DFT results

r²SCAN run on Zn₃HgNiY (R3m, rhombohedral) finished: density = 9.16 g/cc, decomposition energy ΔEd (compound minus competing phases) = 137 meV per atom, E_coh = 2.53 eV atom⁻¹, N(EF) = 0.71 per eV per atom
r²SCAN run on Bi₂SnAgRb (C2/m, monoclinic) finished: density = 6.84 g/cc, decomposition energy ΔEd (compound minus competing phases) = 57 meV per atom, E_coh = 2.45 eV atom⁻¹, N(EF) = 0.25 per eV per atom
r²SCAN run on NbSnBaN₃ (P2₁/c, monoclinic) finished: density = 6.23 g/cc, decomposition energy ΔEd (compound minus competing phases) = 31 meV per atom, E_coh = 5.21 eV atom⁻¹
r²SCAN run on orthorhombic perovskite ZrSrO₃ (Pnma, orthorhombic) finished: density = 5.42 g/cc, decomposition energy ΔEd (compound minus competing phases) = -38 meV per atom, E_coh = 6.79 eV atom⁻¹; vs lab value: density = 5.48 g/cm³
r²SCAN run on GaCr₂C (R3̄m, rhombohedral) finished: density = 6.48 g/cc, decomposition energy ΔEd (compound minus competing phases) = 21 meV per atom, E_coh = 4.44 eV atom⁻¹, N(EF) = 0.42 per eV per atom; vs lab value: GaCr2C (P63/mmc): density = 6.81 g/cm³ (theoretical density from lattice parameters)
r2SCAN+rVV10 run on Bi₂TeSe₆ (R3̄m, rhombohedral) finished: density = 6.53 g/cc, decomposition energy ΔEd (compound minus competing phases) = 113 meV per atom, E_coh = 2.78 eV atom⁻¹
r²SCAN run on TaN2 (Pcca) finished: density = 11.67 g/cc, decomposition energy ΔEd (compound minus competing phases) = 872 meV per atom, E_coh = 6.11 eV atom⁻¹, N(EF) = 0.26 per eV per atom
r²SCAN run on ScAl35N36 (P3m1) finished: density = 3.28 g/cc, decomposition energy ΔEd (compound minus competing phases) = 18 meV per atom, E_coh = 5.82 eV atom⁻¹
r²SCAN run on BaCrRuH7 (P42/mmc) finished: density = 4.42 g/cc, decomposition energy ΔEd (compound minus competing phases) = 127 meV per atom, E_coh = 3.01 eV atom⁻¹
r²SCAN run on MoTaO (Pmn2₁, orthorhombic) finished: density = 11.84 g/cc, decomposition energy ΔEd (compound minus competing phases) = 249 meV per atom, E_coh = 6.77 eV atom⁻¹, N(EF) = 0.48 per eV per atom
r2SCAN+rVV10 run on CrHo₂O₂S₄ (P3̄m1, trigonal) finished: density = 5.42 g/cc, decomposition energy ΔEd (compound minus competing phases) = 67 meV per atom
r²SCAN run on Sn₂W₃ (P3̄m1, trigonal) finished: density = 11.35 g/cc, decomposition energy ΔEd (compound minus competing phases) = 58 meV per atom, E_coh = 6.03 eV atom⁻¹, N(EF) = 0.23 per eV per atom
r²SCAN run on Sm₄SeS₃ (C2/m, monoclinic) finished: density = 6.88 g/cc, N(EF) = 0.388 per eV per atom
r²SCAN run on TiMo4Ga2 (R-3m) finished: density = 8.06 g/cc, decomposition energy ΔEd (compound minus competing phases) = 328 meV per atom, E_coh = 4.65 eV atom⁻¹, N(EF) = 0.77 per eV per atom
r²SCAN run on FeMnNb₄Ge (P2/m, monoclinic) finished: density = 8.38 g/cc, decomposition energy ΔEd (compound minus competing phases) = 36 meV per atom, E_coh = 5.56 eV atom⁻¹, N(EF) = 0.60 per eV per atom
r²SCAN run on Sr₂TeO₅ (Pnma, orthorhombic) finished: density = 5.36 g/cc, decomposition energy ΔEd (compound minus competing phases) = 3 meV per atom, E_coh = 4.84 eV atom⁻¹